{"formula": "OH-terminated amorphous Al2O3 (7.2 OH nm⁻²)", "case": "reaction OH* + ethanedithiol → C2H5S2* + H2O (ethanedithiol = 1,2-ethanedithiol), 1.11 nm² of surface per supercell", "xc": "r²SCAN+rVV10", "remark": "one patch of a glass that a learned potential made; the slab has a lower form", "partial charge of the reacting Al atom at the transition state from Bader analysis [e]": 2.58, "partial charge of the reacting O atom at the transition state from Bader analysis [e]": -1.34, "partial charge of the reacting S atom at the transition state from Bader analysis [e]": -0.62, "partial charge of the reacting H atom at the transition state from Bader analysis [e]": 0.58}